First-principles data

Task: estimate the RPBE result for Au3 Sc1 in No. 194.
Answer: electronic DOS in a window of about ±0.4 eV centered on the Fermi energy 0.521 states/eV per atom

Task: estimate the DFT-PBE result for a neutral selenium vacancy (VSe) (site 2 of 2) in Pt3 Se2 Te4 in No. 8 (27 atoms per supercell).
Answer: electronic DOS in a window of about ±0.4 eV centered on the Fermi energy 0.374 states/eV per atom

Q: What does DFT-PBEsol give for neutral carbon at an interstitial site (C_{i}) in Al6 Lu1 Th1 in No. 187 (24 atoms per supercell)?
A: The electronic DOS in a window of about ±0.4 eV centered on the Fermi energy is 0.432 states/eV per atom.

Task: estimate the DFT (r2SCAN) result for a neutral N interstitial in PdNiSi2 in Pmn21 (32-atom cell).
Answer: electronic DOS in a window of about ±0.4 eV centered on the Fermi energy 0.251 states/eV per atom

Q: What does DFT-PBEsol give for CsCl-type SiRu?
A: The electronic DOS in a window of about ±0.4 eV centered on the Fermi energy is 0.154 states/eV per atom.

Task: estimate the r²SCAN+D3(BJ) result for arsenic substituting for sulfur (AsS) (next to 3 Sn) in S2 Sn1 Te2 Ti1 in No. 156 (1 of 8 replaced) (remark: doubtful).
Answer: electronic DOS in a window of about ±0.4 eV centered on the Fermi energy 0.340 states/eV per atom

Q: What does r²SCAN+SOC give for C1 N5 Ti6 in No. 2?
A: The electronic DOS in a window of about ±0.4 eV centered on the Fermi energy is 0.381 states/eV per atom.

Q: What does SCAN give for Mo3 Re1 S4 Sb2 in No. 6?
A: The electronic DOS in a window of about ±0.4 eV centered on the Fermi energy is 0.296 states/eV per atom.

Task: estimate the rev-vdW-DF2 result for antimony substituting for selenium (SbSe) (site 5 of 5) in Pt3 S1 Se5 in No. 8 (1 of 15 replaced).
Answer: electronic DOS in a window of about ±0.4 eV centered on the Fermi energy 0.280 states/eV per atom

Q: What does DFT-PBE give for neutral aluminum on the silicon site (AlSi) in Al3 Pd4 Si1 in No. 146 (32 atoms per supercell) (remark: doubtful)?
A: The electronic DOS in a window of about ±0.4 eV centered on the Fermi energy is 0.174 states/eV per atom.

Q: What does WC give for TaWMoSi6 in Fmm2 (remark: doubtful: the average over energy may be far from the value at the Fermi level itself, and can even change the other way)?
A: The electronic DOS in a window of about ±0.4 eV centered on the Fermi energy is 0.253 states/eV per atom.

Task: estimate the rev-vdW-DF2 result for niobium substituting for tungsten (NbW) (next to 1 As, 5 I and 2 W) in As1 I1 W1 in No. 6 (12.5% Nb substitution).
Answer: electronic DOS in a window of about ±0.4 eV centered on the Fermi energy 0.500 states/eV per atom

Task: estimate the DFT (r2SCAN) result for a neutral osmium vacancy (VOs) in β-pyrochlore CsOs2O6 (36 atoms per supercell) (remark: doubtful: the average over energy may be far from the value at the Fermi level itself, and can even change the other way).
Answer: electronic DOS in a window of about ±0.4 eV centered on the Fermi energy 0.460 states/eV per atom

Task: estimate the optB86b-vdW result for a sheet of TaMoS4.
Answer: electronic DOS in a window of about ±0.4 eV centered on the Fermi energy 0.431 states/eV per atom

Task: estimate the DFT (LDA) result for NbSn2 in Fddd.
Answer: electronic DOS in a window of about ±0.4 eV centered on the Fermi energy 0.528 states/eV per atom

Q: What does DFT (r2SCAN) give for neutral molybdenum on the tungsten site (MoW) (site 1 of 2) in Mo1 Si8 W3 in No. 65 (36 atoms per supercell)?
A: The electronic DOS in a window of about ±0.4 eV centered on the Fermi energy is 0.096 states/eV per atom.

Q: What does DFT (r2SCAN) give for neutral gold on the nickel site (AuNi) (next to 1 Au, 3 Cu, 6 Ni and 4 Sn) in Au1 Cu1 Ni4 Sn2 in No. 166 (32 atoms per supercell)?
A: The electronic DOS in a window of about ±0.4 eV centered on the Fermi energy is 0.466 states/eV per atom.

Q: What does DFT-PBEsol give for a neutral Sb vacancy in SrCuSb in P63/mmc (24-atom cell) (remark: doubtful)?
A: The electronic DOS in a window of about ±0.4 eV centered on the Fermi energy is 0.246 states/eV per atom.

Task: estimate the DFT (LDA) result for phosphorus substituting for sulfur (PS) (5-fold site) in Co9 S8 in No. 139 (1 of 16 replaced).
Answer: electronic DOS in a window of about ±0.4 eV centered on the Fermi energy 0.413 states/eV per atom

Q: What does DFT-PBE give for L12 NbRu3?
A: The electronic DOS in a window of about ±0.4 eV centered on the Fermi energy is 1.113 states/eV per atom.

Task: estimate the RPBE result for rocksalt ZrN in No. 225.
Answer: electronic DOS in a window of about ±0.4 eV centered on the Fermi energy 0.338 states/eV per atom

Q: What does DFT-PBE give for a neutral indium vacancy (VIn) in Cu1 Ga1 In1 O4 in No. 160 (28 atoms per supercell)?
A: The electronic DOS in a window of about ±0.4 eV centered on the Fermi energy is 0.433 states/eV per atom, the spin polarization ratio near the Fermi energy is 13.46 %, the M_tot per cell is 2.364 Bohr magnetons and the largest local magnetic moment (spin contribution) is 0.593 Bohr magnetons.

Q: What does DFT-PBE give for a neutral Nb vacancy in TiNbCN in R3m (28-atom cell)?
A: The electronic DOS in a window of about ±0.4 eV centered on the Fermi energy is 0.296 states/eV per atom.

Task: estimate the DFT (r2SCAN) result for a neutral aluminum interstitial (Al_{i}) in Al1 In1 Mg2 in No. 10 (32 atoms per supercell).
Answer: electronic DOS in a window of about ±0.4 eV centered on the Fermi energy 0.363 states/eV per atom

Q: What does rVV10 give for SnGe3 in P-4m2?
A: The electronic DOS in a window of about ±0.4 eV centered on the Fermi energy is 0.113 states/eV per atom and the ΔE_mix vs. Fd-3m Ge and Fd-3m Sn is 37.70 meV/atom.

Task: estimate the r²SCAN+rVV10 result for a neutral Li interstitial in 1T-TiSe2 in P-3m1 (under -3.6% of biaxial strain in the (0001) plane, 27-atom cell).
Answer: electronic DOS in a window of about ±0.4 eV centered on the Fermi energy 0.305 states/eV per atom

Task: estimate the DFT (r2SCAN) result for boron substituting for carbon (BC) (site 3 of 3) in C3 Ge2 Si5 in No. 160 (16.7% B substitution).
Answer: electronic DOS in a window of about ±0.4 eV centered on the Fermi energy 0.153 states/eV per atom

Q: What does DFT-PBEsol give for a neutral oxygen vacancy (Vac_{O}) (site 3 of 3) in Nb1 O8 V3 in No. 65 (24 atoms per supercell)?
A: The electronic DOS in a window of about ±0.4 eV centered on the Fermi energy is 0.534 states/eV per atom, the spin polarization ratio near the Fermi energy is 34.84 %, the M_tot per cell is 8.466 Bohr magnetons and the largest local magnetic moment (spin contribution) is 1.212 Bohr magnetons.

Q: What does DFT-PBE give for Bi2 P2 S3 in No. 12 (remark: doubtful: the cells may differ in a second way, such as a distortion that only some of them made, so their differences needn't come from the stated change)?
A: The electronic DOS in a window of about ±0.4 eV centered on the Fermi energy is 0.298 states/eV per atom.

Q: What does DFT-PBEsol give for Bi substituting for Ru in RuO2 in P42/mnm (25% Bi)?
A: The electronic DOS in a window of about ±0.4 eV centered on the Fermi energy is 0.640 states/eV per atom.

Task: estimate the DFT-PBEsol result for neutral niobium on the bismuth site (NbBi) in Bi1 Nb6 Sb1 in No. 200 (32 atoms per supercell).
Answer: electronic DOS in a window of about ±0.4 eV centered on the Fermi energy 0.773 states/eV per atom

Task: estimate the DFT-PBEsol result for a neutral lanthanum vacancy (VLa) in Ba1 La1 Mg4 in No. 216 (24 atoms per supercell).
Answer: electronic DOS in a window of about ±0.4 eV centered on the Fermi energy 0.939 states/eV per atom